First-principles data

Ag2BaGeS3Se (10-1) (space group P1) (a half-occupied layer of Ba termination above S, from the bulk band edges) was studied in hybrid DFT (HSE06), where its electron affinity equals 1.91 eV.
A neutral Se vacancy in Nb2Se (space group C2/m) (site 4i at 0.42 0 0.81, Se-rich) was studied in DFT (r2SCAN), where its unrelaxed formation energy equals 3.61 eV and its change of net moment equals 0.0 μB.
The point defect N_S in BeMgS2 (space group I-42d) (in the growth that favours it most) was studied in r2SCAN with HSE06 band edges, where its formation energy with Fermi level at valence band top (charge +2) equals 2.04 eV, its formation energy with Fermi level at valence band top (charge +1) equals 2.12 eV, its formation energy with Fermi level at valence band top (charge 0) equals 2.79 eV and its formation energy with Fermi level at valence band top (charge -1) equals 3.96 eV.
Within r2SCAN with HSE06 band edges, the point defect Sr_Rb in F5HfRb (space group Cmce) (remark: further charges may be stable) is found to have a zero phonon line (hole capture at charge 0) of 7.31 eV, a relaxation energy (hole capture at charge 0) of 1.55 eV, a mean phonon energy (hole capture at charge 0) of 56 meV, a lower bound on the Huang Rhys factor (hole capture at charge 0) of 27.6, a classical barrier to nonradiative capture (hole capture at charge 0) of 5.33 eV and an emission peak if radiative (hole capture at charge 0) of 5.76 eV.